Calculated properties

crystal	symmetry	theory	R(450 nm) [%]	R(550 nm) [%]	R(633 nm) [%]	R(650 nm) [%]
Ca2NiCuN	P4/mmm	r2SCAN	48	47	50	51
V4Mo3Al	P4/mmm	r2SCAN	58	57	62	63
tetragonal Ca2Rh5InAs2	P4/mbm, #127	r2SCAN	46	54	55	55
orthorhombic ScZrNi2	Amm2, #38	r2SCAN	53	55	57	57
tetragonal ScPd15Zn4	P4/mmm, #123	r2SCAN	57	60	58	58
tetragonal Sr2Pd4GeP3	P-4m2, #115	r2SCAN	33	59	64	64
Sr2Ag3Zn4Al	P-4m2	r2SCAN	67	77	77	76
tetragonal SrPdAl	P4/nmm, #129	r2SCAN	51	71	74	73
orthorhombic V6WMo2	Fmmm, #69	r2SCAN	54	57	59	59
tetragonal Zr2Cu4As5	I4/mmm, #139	r2SCAN	49	53	56	57
orthorhombic La2InBi	Cmcm, #63	r2SCAN+rVV10	42	41	43	43
tetragonal Ru3AlSi2	P4/mmm, #123	r2SCAN	40	35	28	26
hexagonal ScIrIn	P-62m, #189	r2SCAN	50	46	43	41
monoclinic TaNiAu	C2/m, #12	r2SCAN	56	51	52	52
Sc2TiCo3	Cmmm	r2SCAN	56	51	47	46
IrCuGa3	C2/m	r2SCAN	47	47	50	49